Computed values

formula & system & functional & remark & result \\
\hline
amorphous HfO2 with 6.7 OH per nm² & reaction [C3H4F3S]* + HfCl4 → Cl* + [C3H4F3S]HfCl3 at a full inhibitor layer of CF3C2H4SH (bound by CF3C2H4SH + OH* → C3H4SF3* + H2O; 3.3 per nm²), less one molecule per cell,, 1.19 nm² cell & ωB97M-V//r2SCAN+rVV10 & not checked against measurements; in the adsorbed product the ligand only bridges to the surface; one patch of a glass that a learned potential made & reaction energy (from the separated reactants to the adsorbed products) -0.75 eV \\
bare Pt(111) & reaction C2H5O* + H2O → EtOH + OH* at a full inhibitor layer of ethanol (bound by EtOH → C2H5O* + ½ H2; 4.2 per nm²), 1.67 nm² cell & RPBE//r2SCAN+rVV10 & r2SCAN+rVV10 missed its lab check on layers' densities and losses; other bonds change too & activation barrier (from the adsorbed state) 1.43 eV; transition-state energy (relative to the separated reactants) 1.32 eV; reaction energy (from the separated reactants to the adsorbed products) 0.33 eV; reaction energy (from the separated reactants to the separated products) -0.03 eV; desorption energy of the gaseous product -0.36 eV \\
bare TiN(100) & reaction RuO4 → RuO3* + O* at a full inhibitor layer of diethyl sulfide (bound by Et2S → C2H5S* + C2H5*; 2.2 per nm²), 1.78 nm² cell, gas at 10 Pa & transition-state theory on rev-vdW-DF2//r2SCAN+rVV10 & not checked against measurements; an unconfirmed saddle; its electronic state is in doubt; other bonds change too; with estimated vibrations & Arrhenius activation energy of the reaction from the adsorbed state (250 °C) 0.13 eV; log10 of the rate constant of the reaction from the adsorbed state in s⁻¹ (250 °C) 11.9 \\
pristine Rh(111) & bis(ethylcyclopentadienyl)ruthenium adsorbed on a full inhibitor layer of butanethiol (bound by BuSH → C4H9S* + ½ H2; 7.0 per nm²), 0.99 nm² cell & transition-state theory on r2SCAN+rVV10 & not checked against measurements; r2SCAN+rVV10's magnetism here may be an artefact; with estimated vibrations & log10 of the rate constant of molecular desorption in s⁻¹ (150 °C) 12.3 \\
NiSi(010) (bare, space group Pnma, shortest axis b) & Mo(CO)6 adsorbed, 1.13 nm² cell & r2SCAN+rVV10 & not checked against measurements; the slab has a lower form & molecular adsorption energy (negative if bound) -1.47 eV \\
wz-CoO(0001) with 5.7 bridging OH nm⁻², as a model of the native oxide on cobalt & reaction O-H* + Ru(EtCp)2 → O-Ru(EtCp)* + EtCpH (Ru(EtCp)2 = bis(ethylcyclopentadienyl)ruthenium) at a full inhibitor layer of 3-hexyne (bound by hexyne + H* → C6H11*; 2.8 per nm²), less one molecule per cell,, 1.40 nm² cell & r2SCAN+rVV10 & - & reacting H-C distance at the transition state 1.37 Å; reacting Ru-O distance at the transition state 2.19 Å; reacting O-H distance at the transition state 1.28 Å; reacting Ru-C distance at the transition state (shortest of 5) 2.51 Å; reacting Ru-C distance at the transition state (longest of 5) 3.72 Å \\
amorphous Si$_3$N$_4$ with surface densities of 4.3 NH$_2$ and 4.3 NH per nm² & reaction N-H* + Ru(EtCp)(NC4H4) → N-Ru(EtCp)* + pyrrole (Ru(EtCp)(NC4H4) = (ethylcyclopentadienyl)(pyrrolyl)ruthenium), 1.16 nm² cell & ωB97M-V//r2SCAN+rVV10 & not checked against measurements; its edge-sharing tetrahedra may be unusually reactive; one patch of a glass that a learned potential made; the slab has a lower form & reaction energy (from the separated reactants to the separated products, with the surface annealed) 0.85 eV \\
OH-terminated a-MoO$_3$ (4.1 OH/nm²) as a model for molybdenum native oxide & tricarbonyl(trimethylenemethane)ruthenium adsorbed on a full inhibitor layer of butylphosphonic acid (bound by BuPO3H2 + OH* → PC4H10O3* + H2O; 3.4 per nm²), less one molecule per cell,, 1.46 nm² cell & r2SCAN+rVV10 & not checked against measurements; a structure isn't fully relaxed; one patch of a glass that a learned potential made; the reference layer relaxed to a lower form & molecular adsorption energy (negative if bound) -0.61 eV \\
amorphous WO$_3$ with 4.1 OH/nm² (model of the native oxide on W) & reaction O-H* + MoO2Cl2 → O-MoO2Cl* + HCl at a full inhibitor layer of butylphosphonic acid (bound by BuPO3H2 + OH* → PC4H10O3* + H2O; 1.4 per nm²), 1.46 nm² cell, gas at 10 Pa & transition-state theory on ωB97M-V//r2SCAN+rVV10 & not checked against measurements; an unconfirmed saddle; one patch of a glass that a learned potential made; with estimated vibrations & Arrhenius activation energy of the reaction from the adsorbed state (400 °C) 0.55 eV; log10 of the rate constant of the reaction from the adsorbed state in s⁻¹ (400 °C) 9.1; log10 of the reverse rate constant in s⁻¹ (400 °C) 10.4; log10 of the reaction probability per collision (400 °C) -4.5 \\
non-crystalline SiO$_2$ with 4.1 surface OH groups per square nanometer & reaction [C6H6O3P]* + Ru(tmm)(CO)3 → [C6H6O3P]Ru(tmm)(CO)2* + CO (Ru(tmm)(CO)3 = tricarbonyl(trimethylenemethane)ruthenium) at a full inhibitor layer of phenylphosphonic acid (bound by PhPO3H2 + OH* → PC6H6O3* + H2O; 3.4 per nm²), less one molecule per cell,, 1.45 nm² cell & ωB97M-V//r2SCAN+rVV10 & not checked against measurements; an unconfirmed saddle; one patch of a glass that a learned potential made; the slab has a lower form & transition-state energy (relative to the separated reactants) 0.80 eV; activation barrier (from the adsorbed state) 1.68 eV \\
1 ML fcc-hollow H on Ru(0001) versus amorphous SiO$_2$ terminated by 4.1 OH per nm² & initial uptake of tetrakis(ethylmethylamido)hafnium with no inhibitor, precursor at 10 Pa & transition-state theory on rev-vdW-DF2//r2SCAN+rVV10 (no better than guessing on published processes) & this method missed its lab check on sticking probabilities; first steps on ideal surfaces, not a film's selectivity; one patch of a glass that a learned potential made; the slab has a lower form; this approach missed its lab check on selectivity; uptake on H-covered Ru may be too high; uptake on SiO2 may be too high & log10 of the uptake rate on H-covered Ru over that on SiO2 (150 °C) -7.3; log10 of the uptake rate on H-covered Ru over that on SiO2 (250 °C) -7.3; log10 of the uptake rate on H-covered Ru over that on SiO2 (350 °C) -7.2 \\
pristine W(110) & reaction Ru(tmm)(CO)3 → Ru(tmm)(CO)3* (between the inhibitors; Ru(tmm)(CO)3 = tricarbonyl(trimethylenemethane)ruthenium) at a full inhibitor layer of butanal (bound by butanal → C4H7O* + ½ H2; 4.0 per nm²), less one molecule per cell,, 1.48 nm² cell, gas at 10 Pa & transition-state theory on r2SCAN+rVV10 & not checked against measurements; from a constrained structure, not a true saddle; the inhibitors move aside, over an unknown barrier; the top may be a constrained point on the way into the layer; the top may be too high; with estimated vibrations & log10 of the net rate per site in s⁻¹, ignoring competing reactions (150 °C) -0.7; log10 of the net rate per site in s⁻¹, ignoring competing reactions (250 °C) -1.2; log10 of the net rate per site in s⁻¹, ignoring competing reactions (350 °C) -1.4 \\
pristine Ru(10-10) & reaction Ru(EtCp)2 → C14H17Ru* + H* (by C-H scission; Ru(EtCp)2 = bis(ethylcyclopentadienyl)ruthenium) at a full inhibitor layer of aniline (bound by aniline → C6H6N* + ½ H2; 3.3 per nm²), less one molecule per cell,, 0.92 nm² cell & r2SCAN+rVV10 & r2SCAN+rVV10's magnetism here may be an artefact & reacting C-H distance at the transition state 1.51 Å; reacting H-Ru distance at the transition state 1.64 Å; reacting C-Ru distance at the transition state 2.45 Å \\
pristine Co(0001) & reaction CoCp(CO)2 → Co(C5H5)(CO)* + CO* (CoCp(CO)2 = dicarbonyl(cyclopentadienyl)cobalt), 0.84 nm² cell & r2SCAN+rVV10 & - & Co-C distance at the transition state (a bond that the reaction breaks) 2.41 Å; lower bound on the transition state's imaginary frequency 87 cm-1; zero-point correction to the transition-state energy (relative to the separated reactants) -0.10 eV \\
bare Mo(110) & inhibitor layer of 1-hexene (bound by BuCHCH2 → BuCHCH2*), 1.54 nm² cell & optB88-vdW//r2SCAN+rVV10 & r2SCAN+rVV10 missed its lab check on layers' densities and losses; another form of the layer is likelier & reaction energy per added molecule (from 0 to 0.7 per nm²) -2.02 eV \\
non-crystalline Al$_2$O$_3$ with 7.2 surface OH groups per square nanometer & reaction O-H* + InCp → O-In* + CpH (InCp = (cyclopentadienyl)indium) at a full inhibitor layer of aniline (bound by aniline + OH* → C6H6N* + H2O; 4.5 per nm²), less one molecule per cell,, 1.11 nm² cell, gas at 10 Pa & transition-state theory on ωB97M-V//r2SCAN+rVV10 & not checked against measurements; one patch of a glass that a learned potential made; the slab has a lower form; with estimated vibrations & Arrhenius activation energy of the reaction from the adsorbed state (250 °C) 0.86 eV; log10 of the rate constant of the reaction from the adsorbed state in s⁻¹ (250 °C) 4.1; log10 of the reverse rate constant in s⁻¹ (250 °C) 0.0; log10 of the reaction probability per collision (250 °C) -8.4 \\
pristine Cu(111) & bis(ethylcyclopentadienyl)ruthenium adsorbed on a full inhibitor layer of thiophene (bound by thiophene → C4H3S* + ½ H2; 4.7 per nm²), 1.48 nm² cell & transition-state theory on r2SCAN+rVV10 & not checked against measurements; with estimated vibrations & Arrhenius activation energy of molecular desorption (250 °C) 0.72 eV; log10 of the prefactor of molecular desorption in s⁻¹ (250 °C) 18.2; log10 of the rate constant of molecular desorption in s⁻¹ (150 °C) 9.6; log10 of the rate constant of molecular desorption in s⁻¹ (250 °C) 11.3; log10 of the rate constant of molecular desorption in s⁻¹ (350 °C) 12.4 \\
Si$_{0.5}$Ge$_{0.5}$(100)-2×1 surface with one hydrogen atom bonded to each end of every dimer & SiCl4 adsorbed, 1.22 nm² cell & transition-state theory on optB88-vdW//r2SCAN+rVV10 & not checked against measurements; one random arrangement of the alloy & log10 of the rate constant of molecular desorption in s⁻¹ (150 °C) 11.8; log10 of the rate constant of molecular desorption in s⁻¹ (250 °C) 12.5; log10 of the rate constant of molecular desorption in s⁻¹ (350 °C) 13.0 \\
clean CoSi$_2$(111) surface with Si-Co-Si trilayer termination & reaction MoCl5 → MoCl4* + Cl* at a full inhibitor layer of aniline (bound by aniline → C6H6N* + H*; 3.6 per nm²), 1.10 nm² cell, gas at 10 Pa & transition-state theory on optB88-vdW//r2SCAN+rVV10 & not checked against measurements; an unconfirmed saddle; the adsorbed precursor is ionized, so this holds only at about one per cell; with estimated vibrations & Arrhenius activation energy of the reaction from the adsorbed state (400 °C) 0.66 eV; log10 of the rate constant of the reaction from the adsorbed state in s⁻¹ (400 °C) 6.3; log10 of the forward rate per site in s⁻¹, ignoring the reverse reaction (400 °C) 1.7 \\
hydroxylated monoclinic ZrO2(-111), with 4.5 bridging OH per nm², carrying the product of O-H* + Mo(MeCp)(CO)2(NO) → O-Mo(CO)2(NO)* + MeCpH & H2 adsorbed, 1.33 nm² cell & optB88-vdW//r2SCAN+rVV10 & not checked against measurements; the reference surface relaxed to a lower form & molecular adsorption energy (negative if bound) -0.09 eV \\
amorphous-like RuO$_2$ layer on Ru(0001) with 3.8 surface OH per nm² (modelling Ru's native oxide) & reaction RuCp2 → Ru(C5H5)* + C5H5* (RuCp2 = bis(cyclopentadienyl)ruthenium), 1.57 nm² cell, gas at 10 Pa & transition-state theory on r2SCAN+rVV10 & this method missed its lab check on sticking probabilities; a lower path may exist; a structure isn't fully relaxed; one patch of a glass that a learned potential made; the product can fall back, so it assumes a further step that takes 1 s; the saddle may be that of another motion & log10 of the net rate per site in s⁻¹, ignoring competing reactions (150 °C) -5.3; log10 of the net rate per site in s⁻¹, ignoring competing reactions (250 °C) -6.5; log10 of the net rate per site in s⁻¹, ignoring competing reactions (350 °C) -7.7; log10 of the net rate per site in s⁻¹, ignoring competing reactions (450 °C) -8.5 \\
hydroxylated (0001) face of hexagonal La$_2$O$_3$ at an areal OH density of 10.0 nm⁻² & tricarbonyl(trimethylenemethane)ruthenium adsorbed, 1.20 nm² cell & rev-vdW-DF2//r2SCAN+rVV10 & not checked against measurements; includes a rearrangement of the surface; the slab has a lower form; the surface has many forms, and lower ones may exist & molecular adsorption energy (negative if bound) -0.59 eV \\
hydroxylated wurtzite ZnO(0001) (5.6 bridging OH/nm²) & reaction O-H* + Ru(EtCp)2 → O-Ru(EtCp)* + EtCpH (Ru(EtCp)2 = bis(ethylcyclopentadienyl)ruthenium) at a full inhibitor layer of (dimethylamino)trimethylsilane (bound by SiMe3(NMe2) + H* → SiC3H9* + C2H7N; 2.8 per nm²), less one molecule per cell,, 1.44 nm² cell & optB88-vdW//r2SCAN+rVV10 & not checked against measurements; an unconfirmed saddle; the polar slab has an unscreened field & transition-state energy (relative to the separated reactants) 1.18 eV; activation barrier (from the adsorbed state) 2.39 eV; shift of the transition-state energy by the inhibitor (inhibited less uninhibited surface, each at its best site) 0.58 eV \\
model native oxide of copper, Cu$_2$O(100) with 5.6 bridging OH per nm², holding the surface product of O-H* + MoOCl$_4$ → O-MoOCl$_3$* + HCl & reaction MoOCl3* + H2 → MoHOCl2* + HCl, 1.43 nm² cell & r2SCAN+rVV10 & not checked against measurements; the precursor's own reaction is doubtful & activation barrier (from the adsorbed state) 1.08 eV; transition-state energy (relative to the separated reactants) 0.98 eV; reaction energy (from the separated reactants to the adsorbed products) 0.97 eV; reaction energy (from the separated reactants to the separated products) 1.30 eV; desorption energy of the gaseous product 0.33 eV \\